{"compound": "Ag2BaTe2", "space_group": "I4/mmm", "method": "DSH", "theoretical bandgap [eV]": 1.53}